According to r2SCAN meta-GGA, TiCoNiAl (space group F-43m) has a logarithmic derivative of the magnetic moment with respect to volume of 0.43 and a bulk modulus (K) of 175 GPa.
At the r2SCAN+rVV10 shifted to the HSE06 gap level, YScI6 (space group C2) shows a long-wavelength refractive index of 2.14, a high-frequency relative permittivity of 4.59, a real refractive index (589 nm) of 2.26, a birefringence in the long-wavelength limit of 0.046, a birefringence at 589 nm of 0.066 and an Abbe value of 12.
According to r2SCAN+U, BaLaNiO4 (space group I4mm) has an elastic tensor component C11 of 232 GPa, an elastic tensor component C12 of 71.1 GPa, an elastic tensor component C13 of 97.4 GPa, an elastic tensor component C33 of 203 GPa, an elastic tensor component C44 of 62.6 GPa and an elastic tensor component C66 of 71.0 GPa.
According to r2SCAN meta-GGA, CsRbAlF6 (space group P3m1) has a plasma frequency of 0.43 eV, a root-mean-square Fermi velocity of 0.28 ×10⁵ m/s, a product of resistivity and mean free path of 80.2 ×10⁻¹⁶ Ω m², a min. plasma freq. of 0.27 eV, an ωp,max of 0.49 eV and a product of bulk resistivity and mean free path (ρ0λ) along the optimal axis of 63.3 ×10⁻¹⁶ Ω m².
According to r2SCAN meta-GGA, Ca3Pt8Cu (space group R3m) has an average net Bader charge per Ca atom of 1.43 e, an average net Bader charge per Pt atom of -0.58 e and an average net Bader charge per Cu atom of 0.30 e.
According to r2SCAN meta-GGA, Hf3Al3N (space group Fd-3m) has an average net Bader charge per Hf atom of 1.27 e, an average net Bader charge per Al atom of -0.62 e and an average net Bader charge per N atom of -1.94 e.
At the r2SCAN meta-GGA level, Mg8NiIn5 (space group I-4) shows a CIELAB lightness L* of 92, an a* of 0.00, a CIELAB yellow-blue coordinate b* of 0.00 and a C* (CIELAB color) of 0.00.
At the r2SCAN meta-GGA level, SrScNi10 (space group Pmmm) shows a total magnetic moment per atom of 0.4 μB/atom.
At the r2SCAN meta-GGA level, ZrFeZn2 (space group Cmcm) shows an E_form of -0.1 eV/atom.
At the r2SCAN meta-GGA level, Hf4AgN2 (space group Cmcm) shows a Hf 5d PDOS at EF (states/eV/Hf atom) of 0.45, an Ag 4d PDOS at EF (states/eV/Ag atom) of 0.081 and a N 2p PDOS at EF (states/eV/N atom) of 0.062.
At the r2SCAN meta-GGA level, IrPtSb4 (space group P21/c) shows a real permittivity ε′ at 633 nm of 18 and an imaginary part of the dielectric function at 633 nm of 22.
At the r2SCAN meta-GGA level, SnRuSe (space group P21/c) shows a R(450 nm) of 45 %, a R(550 nm) of 44 %, a R(633 nm) of 42 % and a R(650 nm) of 42 %.